| compound | system | functional | remark | log₁₀ of the forward rate constant kf (s⁻¹) at 200 °C | log₁₀ of the forward rate constant kf (s⁻¹) at 300 °C | log₁₀ of the forward rate constant kf (s⁻¹) at 400 °C |
|---|---|---|---|---|---|---|
| splitting of chemisorbed HF into fluorine and hydrogen adatoms on Rh(111) pre-covered by fluorine at 11.9 atoms/nm² | A = 1.01 nm² | harmonic transition-state theory on rev-vdW-DF2 | this method missed its lab check on clean surfaces' barriers; an adsorbed state may be short-lived; the barrier may be too high, as the path starts above the reactants' lowest state; a lower path, on which other bonds change too, may exist; only an estimate, as no saddle converged | -13.0 | -8.4 | -5.1 |